First-principles data

With PBEsol ΔSCF on r²SCAN+rVV10 geometries, we obtain for a surface Zn atom (bonded to 2 F and 2 O, and to Br of the adsorbate; 2.6 Å below the adsorbate-free surface's top heavy atom) beside reacted HBr (split into Br (on Zn) and H (on O)) on fluorinated wurtzite ZnO(10-10) with 11.9 F per nm² (coverage 0.75 × 10¹⁴ cm⁻²) (remark: its lab check passed, but had no case like this; the surface is metastable, as it has a lower form; other products may be lower) a Zn 2p3/2 relative binding energy (substrate line set to zero) of 0.54 eV.